Task: estimate the r²SCAN+U with independent particles and HSE06's gap result for Co$_{15}$Sn(CO$_3$)$_{16}$ (R$\bar{3}$) (gap: HSE06, wavelength: 589, thickness: 500).
Answer: linear absorption coefficient at a wavelength of 589 nm 0.00 per μm, photovoltaic efficiency limit for an absorber thickness of 500 nm 0.9 %, ion-clamped dielectric constant within the independent-particle approximation (IPA) 3.36 and V-number 35.5

Task: estimate the r²SCAN+rVV10 result for the (100) surface of Ag2HgGeSe2S2 (C2).
Answer: surface energy per unit area 0.38 J m-2

Q: What does r2SCAN give for Y$_2$SiSe (I4$_1$/amd) (remark: 87% if the elements aren't told apart)?
A: The relative area of the most exposed facet family in the Wulff construction is 56 %.

Q: What does r2SCAN give for a hydrogen interstitial in Bi$_2$Mg$_4$O$_9$ (P$\bar{3}$c1) (remark: may include the filling of a band)?
A: The binding energy of an extra hydrogen atom to the host lattice is 0.28 eV.

Q: What does r²SCAN+rVV10 give for lead cyanamide (PbCN$_2$) (Pnma)?
A: The shear modulus μ is 15 GPa and the Young's modulus (Y) is 40 GPa.

Q: What does PBEsol give for Hf$_2$TiN (Immm)?
A: The shear modulus μ is 85 GPa and the Young's modulus (Y) is 218 GPa.

Task: estimate the r²SCAN+U (on a learned potential's structures, which DFT didn't relax again where its forces were small, with any size correction from that potential's own relaxations) result for MgFe(CO$_3$)$_2$ (R$\bar{3}$).
Answer: interstitial Cu migration barrier along the lowest-energy path 0.72 eV

Q: What does r²SCAN+D4 give for the (11-20) surface of ZrSeS (P3m1)?
A: The surface energy per unit area is 0.87 J m-2.